DFT results

Within GGA-PBE, TbGaF6 [Fm-3m] is found to have a calculated density of 4.07 g/cc. Co3Fe3Si4 [#12] was studied in r2SCAN meta-GGA, where its calculated density equals 7.19 g/cc, its formation energy with respect to competing phases equals 54 meV/atom, its cohesive energy of the solid equals 5.02 eV atom⁻¹ and its electronic density of states at the Fermi level N(EF) equals 0.27 per eV per atom.